Computed values

## wurtzite AlN (space group P63mc), interstitial N next to interstitial N, charge +1, spin 1/2, about C1 symmetry, nucleus: Al with 4 N at 1.87 to 1.88 Å, 2.76 Å from the atom with the most spin
PBEsol on HSE06 geometries results
remark: the isotropic part lacks core polarization
isotropic hyperfine parameter a for ²⁷Al: 34.7 MHz
axial part b of the aluminum-27 hyperfine interaction (A∥ = A$_{iso}$ + 2b): 2.90 MHz

## alpha-Al$_2$O$_3$, nearest-neighbor Ga$_{Al}$–C$_{Al}$ pair, charge +3, spin 1, about C1 symmetry, nucleus: Al with 6 O at 1.82 to 1.99 Å, 1.88 Å from the atom with the most spin
DD-PBE0 on HSE06 geometries results
remark: the isotropic part lacks core polarization
isotropic hyperfine parameter a for ²⁷Al: -13.1 MHz
axial part b of the aluminum-27 hyperfine interaction (A∥ = A$_{iso}$ + 2b): 0.66 MHz